Computed values

1. the gas-phase dissociative electron attachment e⁻ + Hf(MeCp)(NMe2) → Hf(MeCp)⁻ + NMe2: PBE0-D3(BJ)//ωB97X-D3(BJ) (remark: not checked against measurements; a ground state's spin is unsure) thermochemical threshold Eth(0 K) 3.30 eV
2. gas-phase reaction e + BeI → I⁺ + Be + 2e: B2GP-PLYP-D3(BJ)//ωB97X-D3(BJ) (remark: not checked against measurements) thermochemical threshold Eth(0 K) 12.65 eV
3. the gas-phase dissociative electron attachment e⁻ + AlMe2(O2CH) → AlMe2⁻ + O2CH: ωB97M-V//ωB97X-D3(BJ) (remark: not checked against measurements) thermochemical threshold Eth(0 K) 5.22 eV
4. gas-phase ion-pair formation e⁻ + ZnEt2(NHMe2) → ZnEt(NHMe2)⁺ + C2H5⁻ + e⁻: B2GP-PLYP-D3(BJ)//ωB97X-D3(BJ) (remark: not checked against measurements) thermochemical threshold Eth(0 K) 7.83 eV